MoBr4* on NH-precovered Mo(110), 10.7 NH nm⁻², 1.12 nm² cell by rev-vdW-DF2 (remark: this method missed its lab check on clean surfaces; an adsorbed state may be short-lived) -> adsorption energy (negative if bound) -3.16 eV
GaMe3 adsorbed on Pt(111), with a quarter layer of O in fcc hollows (2×2), coverage 0.94 per nm², intact by r2SCAN+rVV10 in VASP (remark: not checked against measurements; at best metastable, as a reacted form is lower in r2SCAN+rVV10) -> adsorption energy (negative if bound) -1.05 eV
adsorbed SiH2Cl2 on β-Si3N4(0001) with surface Si–H and NH densities of 6.0 and 6.0 nm⁻², coverage 0.67 per nm², intact by ωB97M-V//r2SCAN+rVV10 (remark: not checked against measurements) -> adsorption energy (negative if bound) -0.49 eV
ClF3/hydroxylated wz-ZnO(0001) with a bridging OH coverage of 5.6 nm⁻², coverage 0.92 per nm², intact by ωB97M-V//r2SCAN+rVV10 (remark: not checked against measurements; partly dissociated, with a bond stretched by over 18%; the slab has an unscreened polarization field; at best metastable, as a reacted form is lower in r2SCAN+rVV10; a bond of the surface opens) -> adsorption energy (negative if bound) -1.60 eV
SiH3(NMe2) on the adsorbate-free Re(0001) surface, coverage 0.95 per nm², intact by rev-vdW-DF2 (remark: the same calculation in r2SCAN+rVV10 missed its lab check) -> adsorption energy (negative if bound) -3.17 eV
cyclo[C(CH2CH3)(SiI3)CHCHCHCH] on the mixed Ni/Si-terminated (010) surface of NiSi (b < a < c setting) by rev-vdW-DF2 (remark: this method missed its lab check) -> adsorption energy (negative if bound) -2.17 eV, formation energy (against CH4(g), SiH4(g), HI(g) and H2(g)) 2.83 eV
SiMe3(NHSiMe3) adsorbed on a free monolayer of WSe2, coverage 0.66 per nm², intact by ωB97M-V//r2SCAN+rVV10 (remark: not checked against measurements) -> adsorption energy (negative if bound) -0.66 eV
C2H6 on rutile-phase SnO2(110) bearing 4.7 singly coordinated OH and 4.7 bridging OH per nm², coverage 0.78 per nm², intact by ωB97M-V//r2SCAN+rVV10 (remark: not checked against measurements; depends on the slab's thickness) -> adsorption energy (negative if bound) -0.27 eV
aniline adsorbed on diamond(111), with one H on each top C atom, coverage 1.14 per nm², intact by rev-vdW-DF2//r2SCAN+rVV10 (remark: not checked against measurements) -> adsorption energy (negative if bound) -0.45 eV
Al(C2H5)3 on Al-terminated θ-CuAl2(001) with 6.2 preadsorbed I atoms per nm², 1.46 nm² cell by optB88-vdW//rev-vdW-DF2 (remark: the same calculation in rev-vdW-DF2 missed its lab check on clean surfaces) -> adsorption energy (negative if bound) -0.83 eV
SiHCl3 on the Si-terminated tetragonal MoSi2(112) surface at an initial F coverage of 14.5 atoms/nm², 1.24 nm² cell by rev-vdW-DF2 (remark: this method missed its lab check on clean surfaces; the surface itself rearranges; the layer has a lower arrangement that the search missed; may include a further rebuilding of the surface) -> adsorption energy (negative if bound) -0.40 eV, change in adsorption energy from the clean surface (positive if weaker) 0.00 eV
N2O adsorbate on bixbyite In2O3(111) bearing 3.4 bridging F per nm² from fluorination, coverage 0.56 per nm², intact by ωB97M-V//r2SCAN+rVV10 (remark: not checked against measurements) -> adsorption energy (negative if bound) -0.50 eV
C5H5N adsorbed on bare NiO(100), coverage 0.73 per nm², intact by rev-vdW-DF2//r2SCAN+rVV10 (remark: not checked against measurements; no Hubbard U) -> adsorption energy (negative if bound) -1.21 eV
aniline adsorbed on bare 4H-SiC(11-20), coverage 0.93 per nm², intact by ωB97M-V//r2SCAN+rVV10 (remark: the same calculation in r2SCAN+rVV10 missed its lab check) -> adsorption energy (negative if bound) -4.82 eV
SiH3(NMe2) adsorbed on bare monoclinic WO3(001), coverage 0.92 per nm², intact by ωB97M-V//r2SCAN+rVV10 (remark: not checked against measurements; at best metastable, as a reacted form is lower in r2SCAN+rVV10) -> adsorption energy (negative if bound) -0.99 eV
adsorbed atomic I on Al-terminated NiAl(100) by rev-vdW-DF2 (remark: this method missed its lab check) -> adsorption energy (negative if bound) -3.34 eV, formation energy (against HI(g) and H2(g)) -2.22 eV
adsorbed PH3 on the clean (001) face of tetragonal W2N (isostructural with β-Mo2N), coverage 0.68 per nm², intact by vdW-DF2 (remark: the same calculation in r2SCAN+rVV10 missed its lab check; the surface is metastable, as it has a lower form; at best metastable, as a reacted form is lower in r2SCAN+rVV10) -> adsorption energy (negative if bound) -1.16 eV
adsorbed SiH3N(CH3)2 on the Ni-terminated δ-phase Ni2Si(100) slab (lattice parameters b < a < c) with a preadsorbed CO coverage of 5.7 nm⁻², 1.05 nm² cell by rev-vdW-DF2 (remark: this method missed its lab check on clean surfaces; the layer rearranges into a higher form than its reference, and a lower one may exist; an adsorbed state may be short-lived; it may split as it lands) -> adsorption energy (negative if bound) -1.59 eV, change in adsorption energy from the clean surface (positive if weaker) 0.67 eV
AlCl3 adsorbed on Al-terminated RuAl(100) precovered with 1.9 dmbd per nm², 1.61 nm² cell, dmbd: 2,3-dimethylbutadiene by rev-vdW-DF2 (remark: this method missed its lab check on clean surfaces) -> adsorption energy (negative if bound) -2.50 eV
CH(CH3)CH2CH2CH2CH2 ring adsorbed on Ir(100) by r2SCAN+rVV10//rev-vdW-DF2 (remark: the same calculation in rev-vdW-DF2 missed its lab check) -> adsorption energy (negative if bound) -1.03 eV, formation energy (against CH4(g) and H2(g)) 3.53 eV
SiH3(NiPr2) on Cl-terminated Si0.5Ge0.5(100)-(2×1), with one Cl per dimer atom, coverage 0.82 per nm², intact by rev-vdW-DF2//r2SCAN+rVV10 (remark: not checked against measurements; one random arrangement of the alloy; at best metastable, as a reacted form is lower in r2SCAN+rVV10) -> adsorption energy (negative if bound) -0.40 eV
H2O2 on the (111) surface of rhodium precovered with 11.9 oxygen atoms per nm², 1.01 nm² cell by optB88-vdW//rev-vdW-DF2 (remark: the same calculation in rev-vdW-DF2 missed its lab check on clean surfaces) -> adsorption energy (negative if bound) -0.74 eV
HBr adsorbed on α-Al2O3(0001) fluorinated to 5.1 terminal (μ1) F and 5.1 bridging F per nm², coverage 0.73 per nm², intact by HSE06-D3//r2SCAN+rVV10 (remark: not checked against measurements) -> adsorption energy (negative if bound) -0.39 eV
AlCl3 on Al3Ta(110) with Al termination and an F precoverage of 15.1 per nm², 1.4 nm² cell by rev-vdW-DF2 (remark: this method missed its lab check on clean surfaces; the surface itself rearranges; the layer rearranges into a lower form than its reference; it may split as it lands; the search may have missed a lower arrangement of the layer; may include a further rebuilding of the surface) -> adsorption energy (negative if bound) -1.44 eV